First-principles data

r2SCAN+rVV10 gives sodium-site lithium (LiNa) (next to 4 As, 5 Na and 3 Tl) in Na₂TlAs [P2₁/m, No. 11] (1-in-24 replacement) a substitution energy E_sub of -0.16 eV.
HSE06 hybrid DFT predicts that zirconium-site hafnium (HfZr) in YZrZn [Cmcm, No. 63] (1-in-12 replacement) has a substitution energy E_sub of 0.08 eV.
r2SCAN+D3(BJ) predicts that tellurium-site iodine (ITe) in tetradymite-type Bi₂Te₂Se [R-3m, No. 166] (1-in-14 replacement) has a substitution energy E_sub of 0.09 eV.
DFT-LDA predicts that In substituting for Zn in MnZnTi2O6 [R3] (1 in 4) (remark: doubtful: it includes the strain energy of another functional's geometry) has a substitution energy E_sub of 1.26 eV.
PET-OMat-S (machine-learned potential) gives gallium-site aluminum (AlGa) in Sr₄GaSi₃ [Pmm2, No. 25] (1-in-4 replacement) a substitution energy E_sub of 0.38 eV.
MS0 predicts that Sn substituting for Bi in Na2YBiTe4 [P2/m] (1 in 4) (remark: doubtful: it includes the strain energy of another functional's geometry) has a substitution energy E_sub of 0.40 eV.
DFT (PBEsol) gives oxygen-site selenium (SeO) (site 4 of 6) in Ta₂GeO₆ [Cc, No. 9] (1-in-24 replacement) a substitution energy E_sub of 6.03 eV.
r2SCAN meta-GGA predicts that copper-site cadmium (CdCu) in Cu₂Al₃ [P-3m1, No. 164] (1-in-12 replacement) has a substitution energy E_sub of 2.12 eV.
r2SCAN+SOC gives zirconium-site niobium (NbZr) (site 3 of 3) in HfZr₅N₅ [P-1, No. 2] (1-in-15 replacement) (remark: doubtful: it includes the strain energy of another functional's geometry) a substitution energy E_sub of 1.20 eV.
DFT-LDA gives Pb substituting for Ga (5-fold site) in PuGa6 [P4/nbm] (1 in 24) (remark: not the ground state; doubtful: it includes the strain energy of another functional's geometry) a substitution energy E_sub of 1.02 eV.
r2SCAN+rVV10 predicts that antimony-site molybdenum (MoSb) in double perovskite Ba₂YSbO₆ (1-in-4 replacement) (remark: doubtful: the run may have ended in a false, metastable or unconverged electronic or spin state) has a substitution energy E_sub of -0.86 eV.
PET-OMat-S (machine-learned potential) gives Lu substituting for Pd in pyrite-type PdN2 [Pa-3] (1 in 8) a substitution energy E_sub of -3.85 eV.
PET-OMat-S (machine-learned potential) predicts that bismuth-site antimony (SbBi) in Ca₂ScBiO₆ [P2₁/c, No. 14] (1-in-4 replacement) has a substitution energy E_sub of -2.50 eV.
r2SCAN meta-GGA gives Sr substituting for La in LaPt2Ag3 [P6/mmm] (1 in 6) a substitution energy E_sub of 0.78 eV.
r2SCAN meta-GGA predicts that barium-site lanthanum (LaBa) (14-fold site) in Ba₅Au₂Bi [Fmmm, No. 69] (1-in-20 replacement) (remark: doubtful: it includes the strain energy of another functional's geometry) has a substitution energy E_sub of 0.29 eV.
SCAN+rVV10 gives Te substituting for Br in Cs2LiIrBr6 [P-3m1] (1 in 18) (remark: doubtful: it includes the strain energy of another functional's geometry) a substitution energy E_sub of 2.31 eV.